DFT results

Within HSE06 hybrid DFT, 2H-CuAlO2 (space group P63/mmc) (+2% biaxial strain in the (0001) plane, other dimensions held) is found to have a computed smallest direct gap of 4.017 eV.